BLYP gives tetragonal Ti-Co-Al-Ga compound Ti₄Co₂Al₃Ga₃ (I4/mmm) a mean atomic volume of 15.1 Å^3/atom. DFT-HSE06 gives PdIn (Pm-3m) (-0.8% uniaxial strain along [110]) a lowest ω_opt(Γ) (< 0 if imaginary) of 135.8 cm-1. DFT (LDA) gives orthorhombic barium calcium magnesium telluride BaCaMgTe₃ (Cmcm) (+3% biaxial strain in the (100) plane) a calculated bandgap of 1.57 eV. MS-PBEl gives trigonal scandium carbide Sc₂C (P-3m1) (-1% biaxial strain in the (0001) plane) an average DOS within approximately ±0.2 eV of the Fermi level of 0.750 states/eV per atom, a mean Fermi speed of 2.200 10⁵ m/s, a ΔE vs. the undeformed cell of 2.853 meV/atom and an average in-plane normal stress (+ tensile, − compressive) of -2.316 GPa. r²SCAN+D3(BJ) gives orthorhombic barium tin oxide Ba₃Sn₂O₇ (Cmmm) (+2% biaxial strain in the (001) plane, other dimensions held) a calculated bandgap of 2.39 eV. PET-OMat-S (machine-learned potential) predicts that tetragonal hafnium niobium arsenide Hf₂NbAs (P4/mmm) has a formation enthalpy of -0.45 eV atom⁻¹. DFT-PBEsol predicts that rhombohedral CuSiPS (R3m) has a C44 of 43.71 GPa, a Poisson's ratio (Hill) of 0.297, a longitudinal sound speed in the polycrystalline material of 6.642 km s⁻¹, a transverse elastic wave velocity in the polycrystal of 3.569 km s⁻¹ and a Debye temperature from elastic constants of 457.6 K. DFT-HSE06 predicts that triclinic MgLi₂GeSe₃S (P1) has a formation enthalpy of -1.06 eV atom⁻¹. DFT-PBEsol gives LaAg3Si2 (Cmmm) a bulk resistivity at room temperature of 25.0 micro-ohm cm. DFT-PBEsol gives orthorhombic In₃P₂As (Imm2) a transverse elastic wave velocity in the polycrystal of 2.445 km s⁻¹ and a Debye temperature from elastic constants of 273.4 K. G0W0+BSE gives rhombohedral double perovskite BiBa₂SbO₆ a binding energy E_b of the lowest-energy direct exciton of 0.385 eV, a lowest bright exciton energy of 3.430 eV and a real part of the complex refractive index at 589 nm with excitonic effects of 2.402. PBEsol+D3 predicts that cubic ordered Ba₀.₂₅Ca₀.₇₅Te (Pm-3m) has a Poisson's ratio (Hill) of 0.260, a longitudinal sound speed in the polycrystalline material of 3.881 km s⁻¹, a transverse elastic wave velocity in the polycrystal of 2.210 km s⁻¹ and a Debye temperature from elastic constants of 226.4 K.